DFT results

Within HSE06 ΔSCF on r2SCAN+rVV10 geometries, an F atom (bonded to Si of the surface) of reacted NF3 (split into FN (on Ge and Si), F (on Si) and F (on Ge)) on bare Si0.5Ge0.5(100) in the p(2×2) buckled-dimer reconstruction (adsorbed at an areal density of 0.82/nm²) (remark: not checked against measurements; one random arrangement of the alloy; other products may be lower) is found to have a core-level F 1s binding-energy shift (relative to F bonded to N in gaseous NF3) of -4.64 eV.
Within PBEsol ΔSCF on r2SCAN+rVV10 geometries, an F atom (bonded to Al of the surface; accepting 2 H bonds from O) of reacted HF (split into F (on Al) and H (on O)) on hydroxylated α-Al2O3(1-102) (4.1 terminal OH/nm², 4.1 bridging OH/nm²) (adsorbed at an areal density of 0.82/nm²) (remark: not checked against measurements; other products may be lower) is found to have a core-level F 1s binding-energy shift (relative to F bonded to H in gaseous HF) of -4.44 eV.
Within HSE06 ΔSCF on r2SCAN+rVV10 geometries, an F atom (in ClF2; bonded to Cl) of reacted ClF3 (split into ClF2 (on O and Zn) and F (on Zn)) on bare w-ZnO(10-10) (adsorbed at an areal density of 0.75/nm²) (remark: not checked against measurements; other products may be lower; less sure, as electrons probably drifted into a level that the hole pulls down) is found to have a core-level F 1s binding-energy shift (relative to F bonded to Cl in gaseous ClF3, a mean over 3 such atoms) of -2.69 eV.
Within PBEsol ΔSCF on r2SCAN+rVV10 geometries, an F atom (bonded to 2 Hf of the surface; F-surface Hf 2.05 to 2.19 Å) of reacted ClF3 (split into ClF (on O) and 2 × F (on Hf)) on pristine (001) facet of m-HfO2 (adsorbed at an areal density of 0.95/nm²) (remark: not checked against measurements; the surface is metastable, as it has a lower form; other products may be lower) is found to have a core-level F 1s binding-energy shift (relative to F bonded to Cl in gaseous ClF3, a mean over 3 such atoms) of -2.01 eV.
An F atom (in C4F6; bonded to C; F-C 1.37 Å; one of 3 alike) of reacted hexafluorobutadiene (turned into C5H3F6 (with CH3 from the slab, on Si)) on α-cristobalite SiO2(101) with a surface Si–CH3 density of 4.9 nm⁻² (adsorbed at an areal density of 0.61/nm²) was studied in HSE06 ΔSCF on r2SCAN+rVV10 geometries (remark: not checked against measurements; other products may be lower), where its core-level F 1s binding-energy shift (relative to F bonded to C in gaseous C4F6, a mean over 6 such atoms) equals -2.42 eV.
An F atom (bonded to 2 In of the surface; F-surface In 2.20 to 2.24 Å; one of 2 alike) of reacted NF3 (split into NO (with O from the slab, on O) and 3 × F (on In)) on bare bixbyite In2O3(111) (coverage 0.56 per nm²) was studied in r2SCAN ΔSCF on r2SCAN+rVV10 geometries (remark: not checked against measurements; other products may be lower), where its core-level F 1s binding-energy shift (relative to F bonded to N in gaseous NF3) equals -5.86 eV, its initial-state part of the F 1s shift (relative to F bonded to N in gaseous NF3) equals -3.69 eV and its final-state (screening) part of the F 1s shift (relative to F bonded to N in gaseous NF3) equals -2.17 eV.
Within r2SCAN ΔSCF on r2SCAN+rVV10 geometries, an F atom (bonded to Al of the surface; one of 2 alike) of reacted hexafluorobutadiene (split into 2 × F (on Al) and C4F4 (on Al)) on adsorbate-free Al(111) (adsorbed at an areal density of 0.91/nm²) (remark: not checked against measurements; other products may be lower) is found to have a core-level F 1s binding-energy shift (relative to F bonded to C in gaseous C4F6, F-C 1.31 Å, after adding the adsorbate-free surface's work function) of -7.09 eV, an initial-state part of the F 1s shift (relative to F bonded to C in gaseous C4F6, F-C 1.31 Å, after adding the adsorbate-free surface's work function) of -4.30 eV and a final-state (screening) part of the F 1s shift (relative to F bonded to C in gaseous C4F6, F-C 1.31 Å, after adding the adsorbate-free surface's work function) of -2.79 eV.
An F atom (bonded to Si) of intact adsorbed SiF2 on bare Mo(110) (coverage 0.89 per nm²) was studied in PBEsol ΔSCF on r2SCAN+rVV10 geometries (remark: not checked against measurements), where its core-level F 1s binding-energy shift (relative to F bonded to Si in gaseous SiF2, after adding the adsorbate-free surface's work function) equals -3.07 eV.
An F atom (in C5H2F5O2; bonded to C, and to Ti of the surface) of reacted hexafluoroacetylacetone (enol) (split into C5H2F5O2 (on Ti) and F (on Ti)) on bare (100) face of TiN (adsorbed at an areal density of 0.86/nm²) was studied in RPBE ΔSCF on r2SCAN+rVV10 geometries (remark: not checked against measurements; other products may be lower), where its core-level F 1s binding-energy shift (relative to F bonded to C in gaseous Hhfac, F-C 1.35 Å, after adding the adsorbate-free surface's work function) equals -3.74 eV.
An F atom (in F5W; bonded to W, and to Co of the surface; F-W 2.01 Å, F-surface Co 2.09 Å; one of 2 alike) of the adsorbed product of the step WF6 → WF5* + F* on adsorbate-free Co(0001) (adsorbed at an areal density of 1.19/nm²) was studied in r2SCAN ΔSCF on r2SCAN+rVV10 geometries (remark: not checked against measurements; the product may have lower forms), where its core-level F 1s binding-energy shift (relative to F bonded to W in gaseous WF6, after adding the adsorbate-free surface's work function) equals -4.57 eV, its initial-state part of the F 1s shift (relative to F bonded to W in gaseous WF6, after adding the adsorbate-free surface's work function) equals -1.71 eV and its final-state (screening) part of the F 1s shift (relative to F bonded to W in gaseous WF6, after adding the adsorbate-free surface's work function) equals -2.86 eV.
An F atom (bonded to Ir of the surface; one of 3 alike) of reacted ClF3 (split into Cl (on Ir) and 3 × F (on Ir)) on adsorbate-free Ir(111) (adsorbed at an areal density of 0.98/nm²) was studied in RPBE ΔSCF on r2SCAN+rVV10 geometries (remark: not checked against measurements; other products may be lower), where its core-level F 1s binding-energy shift (relative to F bonded to Cl in gaseous ClF3, a mean over 3 such atoms, after adding the adsorbate-free surface's work function) equals -5.73 eV.
An F atom (in a molecule with no bond to the surface; bonded to Cl) of intact adsorbed ClF3 on amorphous InGaZnO4 with 6.9 OH per nm² (coverage 0.86 per nm²) was studied in r2SCAN ΔSCF on r2SCAN+rVV10 geometries (remark: not checked against measurements; one small patch, and a learned potential made the glass; the surface is metastable, as it has a lower form; at best metastable, as a reacted form is lower; less sure, as electrons probably drifted into a level that the hole pulls down), where its core-level F 1s binding-energy shift (relative to F bonded to Cl in gaseous ClF3, 1.71 Å from its heavy neighbour) equals -2.47 eV and its final-state (screening) part of the F 1s shift (relative to F bonded to Cl in gaseous ClF3, 1.71 Å from its heavy neighbour) equals -1.93 eV.
An F atom (bonded to Si; the higher in binding energy of 2 such) of intact adsorbed SiF4 on clean β-Si3N4(0001) surface (adsorbed at an areal density of 0.67/nm²) was studied in r2SCAN ΔSCF on r2SCAN+rVV10 geometries (remark: not checked against measurements; the surface is metastable, as it has a lower form; partly dissociated, with a bond stretched by over 18%; at best metastable, as a reacted form is lower), where its core-level F 1s binding-energy shift (relative to F bonded to Si in gaseous SiF4) equals -1.20 eV, its initial-state part of the F 1s shift (relative to F bonded to Si in gaseous SiF4) equals 0.30 eV and its final-state (screening) part of the F 1s shift (relative to F bonded to Si in gaseous SiF4) equals -1.50 eV.
Within PBEsol ΔSCF on r2SCAN geometries, the F(O)–Zr(La) pair in hexagonal lanthanum(III) oxide in P-3m1, no. 164 (charge 0, on the O site with 6 La at 2.73 Å, atom: F with 5 La at 2.62 to 2.91 Å, 6 O at 2.95 to 3.20 Å and 1 Zr at 3.34 Å, part of the defect) (remark: such values missed their lab check, which had only other elements) is found to have a core-level F 1s binding-energy shift (relative to F on O's site at charge +1) of -0.40 eV.
Within PBEsol ΔSCF on r2SCAN geometries, the F(O)–V(O) pair in quartz-type germanium oxide (charge -1, atom: F with 2 Ge at 2.05 to 2.07 Å and 2 O at 2.65 to 2.66 Å, part of the defect) (remark: such values missed their lab check, which had only other elements) is found to have a core-level F 1s binding-energy shift (relative to F on O's site at charge +1) of -4.21 eV.
An F atom (bonded to Si; one of 2 alike) of gaseous silicon difluoride (SiF2) (single molecule in vacuum) was studied in all-electron r2SCAN ΔSCF on r2SCAN+rVV10 geometries, where its core-level F 1s binding-energy shift (relative to F bonded to H in gaseous HF) equals -1.09 eV.